First-principles data

Within HSEsol, cubic Si31C33 (P-43m) is found to have a ΔE_f of -0.25 eV/atom.